PBEsol predicts that an Al$_{\mathrm{Co}}$ center in Y$_{2}$CoAg (P4/mmm) (1-in-8 replacement) has a lattice constant a of 3.389 Å, a lattice constant c of 7.231 Å, a mean distance from the doped site to its 8 nearest neighbours of 2.992 Å and a change in volume per atom of 1.453 %.

r2SCAN gives Cr$_{2}$Co$_{5}$Ir (I4/mmm) (remark: doubtful: the cells may be in different spin or electronic states, so their differences needn't come from the stated change) a spin polarisation near the Fermi level of -4.36 %, a shear modulus (Hill average) of 78.48 GPa, a Young's modulus (Hill average) of 203.5 GPa and a largest spin moment on one atom of 1.899 μB.

r2SCAN gives Ti$_{3}$WCo$_{2}$ (101) (P4/mmm) (11.5 Å slab) a density of states within about 0.2 eV of the Fermi level of 0.993 states/eV per atom.

HSE06 gives a Mn$_{\mathrm{Nb}}$ center in Cr3Si-type Nb$_{3}$Si (1-in-24 replacement) a substitution energy of 2.10 eV.

r2SCAN gives the (10-10) surface of GdAuSn (P63mc) (4.0 Å film) a net moment of 2.54 μB/atom.

PBEsol gives AuGaSe$_{2}$ (P4$_{2}$/m) a volume of 29.2 Å³/atom.

HSE06 gives ScAgTe$_{2}$ (11$\bar{2}$0) (R3m) (6.3 Å slab) a mean distance to the nearest neighbour of 2.781 Å, a distance between the film's outermost nuclei of 4.664 Å and a shortest distance between two atoms of 2.715 Å.

HSE06 gives B2 RhAl a density of states within about 0.4 eV of the Fermi level of 0.202 states/eV per atom.

r2SCAN gives ordered ZnSe$_{0.75}$Te$_{0.25}$ (I$\bar{4}$2m) a hole mass (harmonic mean over directions) of 0.267 m_e, a shear modulus (Hill average) of 29.36 GPa, a Young's modulus (Hill average) of 75.99 GPa, an elastic constant C11 of 86.16 GPa, an elastic constant C12 of 49.18 GPa and an elastic constant C13 of 49.29 GPa.

HISS gives LiNbO3-type MgTiO$_{3}$ (R3c) a computed widest gap near the Fermi level of 5.930 eV and a computed gap between filled and empty levels of 5.930 eV. In experiments on MgTiO3 (R-3), the band gap is 3.7 eV (298 K).

EAM (force field) gives Pd$_{3}$Ag (Pm$\bar{3}$m) a volume of 15.2 Å³/atom.

rev-vdW-DF2 gives a V$_{\mathrm{Cu}}^{0}$ center (next to 6 Au, 4 Cu and 2 Pt) in PtAu$_{2}$Cu$_{3}$ (C2/m) (36-atom simulation cell) a density of states within about 0.4 eV of the Fermi level of 0.335 states/eV per atom.

PBEsol predicts that Ir$_{2}$Rh$_{7}$ (P$\bar{3}$1m) has an elastic constant C33 of 624.9 GPa, an elastic constant C44 of 170.5 GPa, a Poisson's ratio (Hill average) of 0.250, a longitudinal speed of sound in a polycrystal of 6.172 km/s, a transverse speed of sound in a polycrystal of 3.564 km/s and an elastic Debye temperature of 493.2 K.

HSE06 gives Sb substituting for V (site 1 of 2) in TaWV2S8 (Pmm2) (1 in 4) a largest spin moment on one atom of 1.544 μB.

r2SCAN gives GaAl5N5P (Cm) a lattice constant a of 11.87 Å, a lattice constant b of 3.240 Å and a lattice constant c of 7.718 Å.

HSE12s gives WTi$_{2}$O$_{6}$ (C222) a largest spin moment on one atom of 0.681 μB.

HSE06 gives the (010) surface of BaRu2Ge2 (Fddd) (10.5 Å film) (remark: doubtful: it includes the strain energy of another functional's geometry) a surface energy of 1.62 J/m2.

LDA gives Hf$_{2}$Ge (101) (I4/mcm) (6.1 Å slab) a density of states within about 0.2 eV of the Fermi level of 0.945 states/eV per atom.

r2SCAN predicts that Y$_{6}$CSe$_{5}$ (C2/m) has an energy of formation of -1.88 eV/atom.

DD-r2SCANH gives a Pt$_{\mathrm{Ag}}$ center in monoclinic Ag$_{2}$CO$_{3}$ (1-in-12 replacement) (remark: doubtful) a computed widest gap near the Fermi level of 1.847 eV. As measured, undoped Ag2CO3 (monoclinic, P21/m) has a band gap of 2.5 eV.

HSE03 gives La$_{2}$NiGaSi$_{2}$ (100) (Imm2) (6.2 Å slab) (remark: doubtful: it includes the strain energy of another functional's geometry) a surface energy of 1.39 J/m2.

rVV10 gives Pd$_{2}$CoNiSb$_{8}$ (P$\bar{1}$) a computed band gap of 0.00 eV.

SevenNet-l3i5 (machine-learned potential) gives La$_{2}$YIn$_{3}$S$_{6}$ (C2/m) a volume of 28.4 Å³/atom.

HSEsol predicts that LiSeAsS (010) (Cm) (13.2 Å slab) has a computed band gap of 1.00 eV.